uncovered (0001) face of ruthenium, surface Ru atom (bonded to 9 Ru, and to Ru of the adsorbate; level with the adsorbate-free surface's top heavy atom; one of 2 alike) beside intact adsorbed RuCp2, adsorption density 0.99 nm⁻² / PBEsol ΔSCF on r2SCAN+rVV10 geometries (remark: its lab check passed, but had no case like this; partly dissociated, with a bond stretched by over 18%) / Ru 3d5/2 core-level binding energy (CLBE, Fermi-level reference, aligned to one measured peak): 279.76 eV / ΔBE(Ru 3d5/2) vs. the substrate peak: -0.23 eV
clean RuAl(110), surface Ru atom (bonded to H, 6 Al and 4 Ru, and to C of the adsorbate; 0.1 Å above the adsorbate-free surface's top heavy atom) beside intact adsorbed CoCp2, adsorption density 1.00 nm⁻² / r2SCAN ΔSCF on r2SCAN+rVV10 geometries (remark: its lab check passed, but had no case like this; partly dissociated, with a bond stretched by over 18%; may be in another magnetic state; its calibration, in a metal, may not carry over; at best metastable, as a reacted form is lower) / Ru 3d5/2 core-level binding energy (CLBE, Fermi-level reference, aligned to one measured peak): 278.88 eV